Al substituting for Ti at the coincidence interface of C54 TiSi2(001) with Ru(0001), one solute atom per 0.79 nm², matched at 1:3 surface cells, rotated by 29.9°, Ru strained by 2% and 1.4%, with a the shortest axis and c the longest | DFT (PBEsol) (remark: not checked against measurements; an idealized interface, with no sites tried inside the Ru) | energy of the solute at its most stable segregation site minus that on a substitutional site in bulk TiSi2: -1.77 eV
Si substituting for Ti at the coincidence interface of C54 TiSi2(001) with two sheets of graphene, substituting on the most open Ti site, one antisite atom per 0.59 nm², matched at 1:4 surface cells, rotated by 0.1°, graphene strained by -2.8% and -3.4%, with a the shortest axis and c the longest | r2SCAN+rVV10 (remark: not checked against measurements; an idealized interface, with no sites tried inside the graphene; the antisite atom relaxes over 1 Å off that site) | solute binding energy relative to a substitutional site in bulk TiSi2, negative if bound: -2.02 eV
substitutional C on Si sites at the (011) twin boundary of C54-TiSi2, substituting for Si 1.1 Å from the boundary plane, one solute atom per 1.13 nm², with a the shortest axis and c the longest | DFT (r2SCAN) (remark: not checked against measurements) | solute binding energy relative to a substitutional site in bulk TiSi2, negative if bound: -0.54 eV
Si substituting for Ti at the coincidence interface of C54 TiSi2(001) with Si-terminated 3C-SiC(111), substituting on the most compressed Ti site, one antisite atom per 0.59 nm², matched at 3:7 surface cells, rotated by 10.7°, SiC strained by 1.6% and 1%, with a the shortest axis and c the longest | DFT (r2SCAN) (remark: not checked against measurements; an idealized interface, with no sites tried inside the SiC) | solute binding energy relative to a substitutional site in bulk TiSi2, negative if bound: -1.44 eV
S substituting for Si at the coincidence interface of C54 TiSi2(001) with Ta-terminated WC-type TaN(0001), substituting for Si 3.3 Å from the interface plane, one solute atom per 1.38 nm², matched at 7:19 surface cells, rotated by 4.2°, TaN strained by -1.2% and -1.8%, with a the shortest axis and c the longest | DFT (r2SCAN) (remark: not checked against measurements; an idealized interface, with no sites tried inside the TaN; the host has moments that may be an artifact) | solute binding energy relative to a substitutional site in bulk TiSi2, negative if bound: -0.53 eV
Ti substituting for Si at the coincidence interface of C54 TiSi2(001) with bcc Ta(110), one antisite atom per 1.18 nm², matched at 6:15 surface cells, rotated by 10.7°, Ta strained by 1.6% and 0.2%, with a the shortest axis and c the longest | DFT (r2SCAN) (remark: not checked against measurements; an idealized interface, with no sites tried inside the Ta) | energy of the solute at its most stable segregation site minus that on a substitutional site in bulk TiSi2: -2.01 eV
S substituting for Si at the metastable form of the coincidence interface of C54 TiSi2(001) with N-terminated TiN(111), one solute atom per 1.38 nm², matched at 7:19 surface cells, rotated by 4.2°, TiN strained by -3.1% and -3.6%, with a the shortest axis and c the longest | RPBE (remark: not checked against measurements; an idealized interface, with no sites tried inside the TiN; the clean interface may be only metastable) | energy of the solute at its most stable segregation site minus that on a substitutional site in bulk TiSi2: -0.87 eV
As replacing Si at the coherent interface between C54-TiSi2(001) and O-terminated α-quartz SiO2(0001), substituting for Si 1.5 Å from the interface plane, one solute atom per 0.59 nm², matched at 1:1 surface cells, rotated by 0.1°, SiO2 strained by -2.9% and -3.4%, with a the shortest axis and c the longest | DFT (r2SCAN) (remark: not checked against measurements; an idealized interface, with no sites tried inside the SiO2) | solute binding energy relative to a substitutional site in bulk TiSi2, negative if bound: -0.23 eV